Simulation summary

At the RPBE on r2SCAN geometries level, Ti hopping between interstitial positions in V2AlC (space group P6_3/mmc, No. 194) (remark: not checked against measurements) shows a migration barrier within the (001) plane of 1.20 eV, an upper bound on the migration barrier for three-dimensional diffusion of 3.86 eV, a dissolution energy of Ti at the rate-limiting saddle point (reference: bulk titanium) of 4.69 eV, an energy cost of the true interstitial over the most stable form, where it replaces a host atom on its site of 0.71 eV and an activation energy for migration as a true interstitial, with no stop on a host atom's site of 0.72 eV.
According to RPBE, atomic Si(ads) on the Si-terminated (001) plane of MnP-type PdSi (unreconstructed, termination with the lowest surface energy) (remark: the same calculation in r2SCAN missed its lab check on pure metals' adatoms; its lowest form is Si vacancy plus 2 × Si adatom; a lower path may exist; a lower form of the defect may exist; may depend on the cell's size; this ideal face wouldn't be stable in equilibrium) has a migration energy along [010] of 1.07 eV, an E_m along [010] (from the lowest metastable state on the path) of 0.62 eV, an E_saddle (along [010], relative to the unreconstructed defect) of 0.89 eV, a migration energy perpendicular to [010] of 1.17 eV, an energy barrier for migration transverse to [010] from the lowest metastable minimum on the path of 1.17 eV and a TS energy across [010] relative to the unreconstructed defect of 1.00 eV.
According to RPBE on r2SCAN geometries, Sn migration by the interstitial mechanism in Ti2AlC (space group P63/mmc) (remark: not checked against measurements) has a migration barrier within the (001) plane of 1.10 eV, an upper bound on the migration barrier for three-dimensional diffusion of 9.17 eV and a dissolution energy of Sn at the rate-limiting saddle point (reference: bulk tin) of 1.52 eV.
According to optB86b-vdW on r2SCAN geometries, Sb hopping between interstitial positions in NbC (space group Fm-3m, No. 225) (remark: not checked against measurements; a lower path may be missing) has a migration energy for three-dimensional diffusion of 4.34 eV, a dissolution energy of Sb at the rate-limiting saddle point (reference: bulk antimony) of 15.55 eV and an activation energy for migration as a true interstitial, with no stop on a host atom's site of 1.41 eV.
According to PBEsol on r2SCAN geometries, Rh diffusion by exchange with a vacancy in TiSi2 (space group Fddd, No. 70) (begun from Rh on an Si site and an Si vacancy, lowest pair with Rh relocated to an Ti site, axis convention c > b > a) (remark: not checked against measurements; activation energies built on it missed their lab check) has a migration energy for three-dimensional diffusion of 1.52 eV and a highest transition-state energy among the impurity hops, referenced to the ground-state impurity–vacancy complex of 1.58 eV.
According to PBEsol on r2SCAN geometries, vanadium hopping between interstitial positions in TaB2 (space group P6/mmm, No. 191) (remark: not checked against measurements) has a migration barrier within the (001) plane of 2.03 eV, a migration energy for three-dimensional diffusion of 2.42 eV, a dissolution energy of V at the rate-limiting saddle point (reference: bulk vanadium) of 9.88 eV, an energy cost of the true interstitial over the most stable form, where it replaces a host atom on its site of 1.54 eV and an activation energy for migration as a true interstitial, with no stop on a host atom's site of 0.49 eV.
At the PBEsol on r2SCAN geometries level, Hf migration by the vacancy mechanism in Ru2Al3 (space group I4/mmm) (starting from Hf on Ru's site and a vacancy of Ru, whose lowest pair has Hf moved to Al's site) (remark: not checked against measurements; an upper bound; activation energies built on it missed their lab check) shows a migration barrier within the (001) plane of 3.16 eV, an upper bound on the migration barrier for three-dimensional diffusion of 6.85 eV and a highest transition-state energy among the impurity hops, referenced to the ground-state impurity–vacancy complex of 1.74 eV.
At the DFT-PBEsol level, diffusion of the pair of substitutional Zn and a vacancy on Si sites in bulk C11b MoSi2 (remark: not checked against measurements) shows a diffusion barrier of 0.60 eV.
According to DFT-r2SCAN, diffusion of the pair of substitutional Mo and a vacancy on Ni sites in bulk CsCl-type NiAl (remark: not checked against measurements) has a diffusion barrier of 2.76 eV.
According to DFT-r2SCAN, Ir hopping between interstitial positions in RhSi (space group Pnma, No. 62) (cell setting with b < a < c) (remark: not checked against measurements) has a migration energy along [010] of 1.31 eV, a migration energy for three-dimensional diffusion of 2.37 eV, a dissolution energy of Ir at the rate-limiting saddle point (reference: bulk iridium) of 4.19 eV, an energy cost of the true interstitial over the most stable form, where it replaces a host atom on its site of 0.30 eV and an activation energy for migration as a true interstitial, with no stop on a host atom's site of 1.87 eV.
According to DFT-HSE06, migration of the N_S–V_S pair in zinc-blende ZnS (path: the lowest for long-range travel, charge +1) (remark: not checked against measurements) has an activation energy for migration of 2.78 eV, an activation volume for migration (positive when the barrier increases with pressure) of 7.6 Å³, a strain derivative of the migration barrier for biaxial strain in the (001) plane (tensile positive), minimum over orientations of -190 meV/%, a biaxial strain sensitivity of the activation energy for migration, (001) plane, tension positive, signed maximum over orientations of 104 meV/%, a lower limit over orientations of the slope of hopping barrier versus tensile strain, uniaxial loading along [110] of -97 meV/% and a largest (most positive) strain coefficient of the migration energy among orientations, under uniaxial tension along [110] of 83 meV/%.
According to RPBE on r2SCAN geometries, Ca diffusion by exchange with a vacancy in TaN (space group P-62m, No. 189) (on the Ta sublattice, in a pair with one Ta vacancy) (remark: not checked against measurements; activation energies built on it missed their lab check) has a migration barrier within the (001) plane of 3.53 eV, an upper bound on the migration barrier for three-dimensional diffusion of 3.89 eV and a highest transition-state energy among the impurity hops, referenced to the ground-state impurity–vacancy complex of 1.40 eV.